Computed values

orthorhombic Ti3Sn; PBE; mean density of states in a window of roughly ±0.2 eV centred on E_F 0.994 states/eV per atom
HfNbAlC (space group P3m1); PBEsol; V/N 15.2 A^3/atom
BaAg2TiSe4 (space group I222), +2% biaxial strain in the (001) plane; PBEsol; unit-cell parameter a 6.746 Å; unit-cell parameter b 7.638 Å; c lattice constant 8.238 Å; calculated density 5.609 g cm⁻³; average nearest-neighbour interatomic distance 2.559 Å; shortest Se–X distance (X in the first shell) 2.406 Å
Pb6SSe4Te (space group P-6m2); PBE; harmonic mean of the directional hole effective masses 0.381 m₀
In4AlAs5 (space group Cm); PET-OMAD-S (machine-learned potential); formation energy per atom -0.24 eV atom⁻¹
Mg5S4Se (space group R3m); PBE; theoretical direct band gap 2.654 eV
MnTe (space group Cmc2_1); r2SCAN; electron effective mass m* 0.74 m₀
Pb2TiSnO6 (space group Pmm2), on the lattice of Pb2ZrSnO6; PBEsol; harmonic mean of the directional hole effective masses 0.826 m₀
LiNbS3 (space group R-3), +1.5% uniaxial strain along [1-100], other dimensions held; PET-OMat-S (machine-learned potential); E_strained − E_unstrained 1.110 meV atom⁻¹; applied uniaxial stress (σ > 0 for tension) 1.154 GPa
TiTaNb2N4 (space group P3m1), +3% biaxial strain parallel to (0001); r2SCAN+D3(BJ); mean density of states in a window of roughly ±0.2 eV centred on E_F 0.318 states/eV per atom; E_strained − E_unstrained 41.15 meV atom⁻¹; mean in-plane normal stress in the tension-positive convention 20.37 GPa
Al4Se3S (space group P3m1); PBE+D3; harmonic mean of the directional hole effective masses 0.509 m₀
SnGe3 (space group P-3m1), +4.5% biaxial strain in the (0001) plane, other dimensions held; HSE06 (remark: doubtful: the step to a band edge, which was taken from another method's bands, may not hold here); theoretical energy gap 0.00 eV
AuBiF4 (space group Cmmm); PBE; electron effective mass m* 0.65 m₀
HfSn3Se8 (space group Pm-3m); rSCAN; mean density of states in a window of roughly ±0.4 eV centred on E_F 0.710 states/eV per atom
Ag (space group Im-3m); PBE; mean density of states in a window of roughly ±0.2 eV centred on E_F 0.289 states/eV per atom; mean Fermi speed 13.66 10⁵ m/s; C11 83.19 GPa; C12 92.17 GPa; C44 53.04 GPa
Mo3Si3C5 (space group Cm); PBEsol; calculated density 6.410 g cm⁻³; average nearest-neighbour interatomic distance 1.915 Å; unit-cell parameter a 4.765 Å; unit-cell parameter b 9.475 Å; c lattice constant 5.336 Å; conventional unit cell angle β 111.7 deg